First-principles data

With r2SCAN+rVV10, we obtain for BaCeAuSe2S (space group Cmcm) an electron effective mass along [100] of 0.80 m0, an electron effective mass along c of 1.3 m0 and an electron effective mass along b of 1.5 m0.

Calculations on VMoNi (space group P4/nmm) with r²SCAN yield a B<sub>0</sub> of 237 GPa.

With r2SCAN+rVV10, we obtain for Cs2ThBr4Cl2 (space group C2/m) a mean Bader effective charge Q<sub>B</sub> of Cs of 0.87 e, a mean Bader effective charge Q<sub>B</sub> of Th of 2.50 e, a mean Bader effective charge Q<sub>B</sub> of Br of -0.70 e and a mean Bader effective charge Q<sub>B</sub> of Cl of -0.73 e.

Calculations on SrZnBi2 (space group Pnma) with r2SCAN+rVV10 yield a density of states at the Fermi level with spin-orbit coupling of 0.13 per eV per atom.

Calculations on Ca<sub>3</sub>Ni<sub>2</sub>Sn<sub>4</sub> (space group C2/m) with r²SCAN yield a L* (CIELAB colour) of 73, a CIELAB a* (+ red, − green) of 6, a b* of -3 and a C*<sub>ab</sub> of 7.

With r2SCAN+U+rVV10 shifted to the HSE06 gap, we obtain for Fr<sub>2</sub>NaVCl<sub>6</sub> (space group Fm-3m) a static refractive index n(0) of 1.76, a high-frequency dielectric constant of 3.11, a real refractive index (589 nm) of 1.80, an Abbe number of 30, a direct absorption onset at α = 1 μm⁻¹ of 3.11 eV and a calculated absorption edge offset above E<sub>g</sub> of 0.12 eV.

Calculations on CaMnO<sub>3</sub> (calcium manganite) (space group Cmcm) with r2SCAN+U yield a Mn quadrupolar coupling constant C<sub>Q</sub> (absolute value) of 27.0 MHz and a highest-frequency Mn NQR line of 7.34 MHz.

Calculations on TiPt<sub>7</sub>Ge<sub>2</sub> (space group I4/mmm) with r²SCAN yield an unscreened Drude ħω_p of 3.81 eV, a minimum unscreened plasma energy over polarizations of 3.15 eV, a lowest plasmon energy of 21.87 eV, an α<sub>s</sub> (opaque sample) of 40 %, a light transmittance τ<sub>v</sub> of a 10 nm layer of 14 % and a width of the hyperbolic region of 0.00 eV.